First-principles data

crystal & space group & case & method & result & observed \\
\hline
Hf$_3$C$_2$Sb & No. 194 & +0.75% (0001) biaxial strain & DFT (r2SCAN) & lattice constant a 3.386 Å; lattice constant c 19.04 Å; density 11.97 g/cm³; mean distance to the nearest neighbour 2.400 Å; shortest distance from Hf to its first shell of neighbours 2.255 Å; longest distance from Hf to its first shell of neighbours 2.384 Å & - \\
Fe2CoNi & I4/mmm & - & DFT-PBEsol & lattice constant a 3.541 Å; lattice constant c 6.864 Å; density 8.850 g/cm³; mean distance to the nearest neighbour 2.466 Å & - \\
intermetallic FeCo$_3$Pd$_3$ & No. 44 & P = 12 GPa & DFT-PBEsol & lattice constant a 2.598 Å; lattice constant b 3.485 Å; lattice constant c 18.38 Å; density 11.02 g/cm³; mean distance to the nearest neighbour 2.451 Å; shortest distance from Co to its first shell of neighbours 2.320 Å & - \\
intermetallic LuNiPb & No. 186 & P = 2 GPa & DFT (r2SCAN) & lattice constant a 4.463 Å; lattice constant c 6.990 Å; density 12.14 g/cm³; mean distance to the nearest neighbour 2.719 Å; shortest distance from Pb to its first shell of neighbours 2.648 Å; longest distance from Pb to its first shell of neighbours 3.175 Å & - \\
CdI2-type YbI$_2$ & No. 164 & - & HSE06+D3 & lattice constant a 4.483 Å; lattice constant c 7.109 Å; density 5.728 g/cm³; mean distance to the nearest neighbour 3.118 Å & a = 4.48, c = 6.96 Å (CdI2 type (C6)), density 5.8 g/cm³ (hexagonal) \\
In$_3$AsSb$_2$ & No. 8 & - & DFT-PBEsol & lattice constant a 6.537 Å; lattice constant b 5.694 Å; lattice constant c 8.401 Å; density 7.269 g/cm³; mean distance to the nearest neighbour 2.887 Å; β of the conventional cell 104.4 ° & - \\
GeSiCSn & No. 24 & uniaxially strained by +1% along [010] & hybrid DFT (HSE06) & lattice constant a 5.146 Å; lattice constant b 5.397 Å; lattice constant c 10.29 Å; density 5.378 g/cm³; mean distance to the nearest neighbour 2.133 Å; shortest distance from C to its first shell of neighbours 1.931 Å & - \\
Sr$_3$Sc$_2$O$_5$Te & No. 123 & - & hybrid DFT (HSE06) & lattice constant a 4.130 Å; lattice constant c 11.20 Å; density 4.873 g/cm³; mean distance to the nearest neighbour 2.338 Å & - \\